Simulation summary

r2SCAN gives the La-Pt-Pd compound La2PtPd in Pmc21, #26 a heat of formation of -1.09 eV atom⁻¹.

MACE-MPA-0 (machine-learned potential) gives silver cadmium lead oxide (Ag2CdPbO4) in P2/m, #10 a heat of formation of -0.69 eV atom⁻¹.